Computed values

formula & system & method & shortest bond length of La at its most favourable position at the domain wall [Å] & Bader atomic charge of La in the minimum-energy configuration at the domain wall [e] & shortest bond length of La in the energetically favoured domain [Å] & Bader charge of La in its preferred domain [e] \\
\hline
La in place of Hf paired with a vacancy of O at the 180° domain wall on (010) in polar orthorhombic (Pca21) HfO2 & with the tetragonal pattern reversed and the polar layers in register, which is locally Pbca, charge +1, defect at (0, 0, 0) and (-0.25, -0.25, 0.25) of the non-polar parent's cell, 3-fold O site, one defect per 53 Å² of wall & r2SCAN+rVV10 & 2.27 & 2.13 & 2.26 & 2.11 \\